Computed values

At the HISS level, P on Si's site with added H near the interface of nitrided SiO2 on 4H-SiC(11-20) (4H-SiC side, 2.2 Å from interface no. 1) (remark: one site in one model; its depth differs with its charge; the same calculation in HSE06 missed its lab check) shows a (+2/0) charge transition level above the VBM of 4H-SiC of 2.55 eV.